Calculated properties

compound; symmetry; method; calculated bandgap [eV]
Sc2AlGaSiO8; Cm; PBE0; 6.21